At the PBEsol ΔSCF on r²SCAN+rVV10 geometries level, an N atom (bonded to 2 C and Zr) of intact adsorbed Zr(NEtMe)4 on bare (0001)-oriented β-Si3N4 surface (coverage 0.67 × 10¹⁴ cm⁻²) (remark: not checked against measurements; the surface is metastable, as it has a lower form; partly dissociated, with a bond stretched by over 18%) shows a ΔBE(N 1s) vs. N bonded to 2 C and Zr in Zr(NEtMe)4(g) of 0.67 eV.